Simulation summary

Calculations on aluminum on the tin site in a sheet of WSnS$_4$ (1 out of 6) with DFT-HSE06 (remark: doubtful: the cells may differ in a second way, such as a distortion that only some of them made, so their differences needn't come from the stated change) yield a density of states N(E) averaged over approximately E$_F$ ± 0.4 eV of 0.287 states/eV per atom.
With DFT-PBEsol, we obtain for a neutral gold vacancy in RhAuCu$_4$ [F$\bar{4}$3m] (simulation box of 24 atoms) a density of states N(E) averaged over approximately E$_F$ ± 0.4 eV of 0.502 states/eV per atom.
Calculations on silver on the copper site in ScCu$_4$In [F$\bar{4}$3m] (1 out of 16) with r2SCAN+rVV10 yield a density of states N(E) averaged over approximately E$_F$ ± 0.4 eV of 0.199 states/eV per atom.
Calculations on tin on the aluminum site in SrTiPt$_2$Al [I$\bar{4}$m2] (1 out of 5) with DFT-HSE06 yield a density of states N(E) averaged over approximately E$_F$ ± 0.4 eV of 0.658 states/eV per atom.
With r2SCAN+SOC, we obtain for NbRh [Pmma] a density of states N(E) averaged over approximately E$_F$ ± 0.4 eV of 0.855 states/eV per atom.
With DFT-PBEsol, we obtain for Mn3Al9Ga [C2/m] (middle pair) a density of states N(E) averaged over approximately E$_F$ ± 0.4 eV of 0.522 states/eV per atom, an electron spin polarization in an energy window around E$_F$ of 8.55 %, a total magnetic moment per cell of 3.922 Bohr magnetons, a largest on-site spin moment of 0.789 Bohr magnetons and a defect–defect interaction energy (negative if attractive) of 0.003 eV.
Calculations on A15 V3As [Pm-3n] with DFT (LDA) yield a density of states N(E) averaged over approximately E$_F$ ± 0.4 eV of 0.840 states/eV per atom.
Calculations on La5RuSn2 [Pbam] with DFT-PBEsol yield a density of states N(E) averaged over approximately E$_F$ ± 0.4 eV of 0.901 states/eV per atom, a Hill shear modulus of 23.76 GPa, a Hill Young's modulus E$_H$ of 61.99 GPa, a Poisson's ratio (Hill) of 0.304, a speed of sound (longitudinal, polycrystalline) of 3.451 km s⁻¹ and a transverse wave speed c$_T$ in a polycrystalline solid of 1.830 km s⁻¹.
With r2SCAN+SOC, we obtain for a neutral sulfur vacancy in LaYPS [R3m] (simulation box of 52 atoms) a density of states N(E) averaged over approximately E$_F$ ± 0.4 eV of 0.346 states/eV per atom.
Calculations on AuAg2GeSe4 [I-4] with DFT-PBEsol yield a density of states N(E) averaged over approximately E$_F$ ± 0.4 eV of 0.475 states/eV per atom.
Calculations on a neutral Se vacancy (site 2 of 4) in Pt5SSe4Te5 [P3m1] (45-atom cell) with MGGAC yield a density of states N(E) averaged over approximately E$_F$ ± 0.4 eV of 0.278 states/eV per atom.
With GAM, we obtain for In$_3$Sn$_3$GaBi [Pmm2] a density of states N(E) averaged over approximately E$_F$ ± 0.4 eV of 0.487 states/eV per atom.